DFT results

Formula & Symmetry & Case & Theory & Remark & Average strain perpendicular to the loading direction [%] \\
\hline
ε-Fe & - & +3% [11-20] uniaxial strain & GGA-PBE & doubtful & -0.661 \\
α-NaOH & Cmcm, orthorhombic & -3% [010] uniaxial strain & GGA-PBE & - & 0.222 \\
ReWMo2O12 & I4mm, tetragonal & -1.2% [001] uniaxial strain & GGA-PBEsol & - & 0.217 \\
GeSb2SeTe3 & R3m, rhombohedral & -2.25% [11-20] uniaxial strain & rev-vdW-DF2 & - & 0.752 \\
CuSnF6 & R-3, rhombohedral & -1% [0001] uniaxial strain & GGA-PBEsol & - & 0.617 \\
RuCo3Si4 & R3 & -0.5% uniaxial strain along [1-100] & GGA-PBEsol & - & 0.146 \\
Nb2Mo2SSe7 & P3m1 & +1.6% uniaxial strain along [1-100] & PBE+D3(BJ) & - & -0.327 \\
CrMo3O12 & Pm & +1% uniaxial strain along [010] & rVV10 & - & -0.504 \\
ζ′-Au5Sn & - & +2% [11-20] uniaxial strain & GGA-PBE & - & -0.804 \\
InGaP2 & P3m1, trigonal & +2% [11-20] uniaxial strain & GGA-PBEsol & - & -0.501 \\
PbSiGe2 & R3m & -3% uniaxial strain along [1-100] & GGA-PBEsol & - & 0.846 \\
La2FeAlO6 & R-3, rhombohedral & -3% [0001] uniaxial strain & GGA-PBEsol & - & 0.906 \\
CsCdBr3 & P6_3/mmc, hexagonal & +1% [0001] uniaxial strain & GGA-PBEsol & - & -0.162 \\
SnSi5C6 & P3m1 & +3% uniaxial strain along [11-20] & DFT-LDA & - & -0.504 \\
8H-SiC & P63mc & -1.5% uniaxial strain along [0001] & r²SCAN & - & 0.133 \\
Mg3ZnO4 & P4/mmm & -3.6% uniaxial strain along [001] & GGA-PBE & - & 1.151 \\
Ga2SeS & P6_3mc, hexagonal & +1% [1-100] uniaxial strain & PBE+D3(BJ) & - & -0.226 \\
alpha-GaN & - & +1.2% [1-100] uniaxial strain & GGA-PBEsol & - & -0.285 \\
FePt2Ni & P4/mmm, tetragonal & +2% [001] uniaxial strain & GGA-PBEsol & - & -0.640 \\
Ti2CN & R-3m & +2.4% uniaxial strain along [1-100] & GGA-PBE & - & -0.477 \\
HT-LiCoO2 & - & +4.5% [0001] uniaxial strain & GGA-PBEsol & - & -0.624 \\
HgZnS2 & P6_3mc, hexagonal & +0.8% [11-20] uniaxial strain & r²SCAN & - & -0.261 \\
Ta3W3N4 & P4mm & +1% uniaxial strain along [110] & r²SCAN & - & -0.237 \\
Al4As3PO16 & I-4, tetragonal & +3% [001] uniaxial strain & GGA-PBE & - & -1.171 \\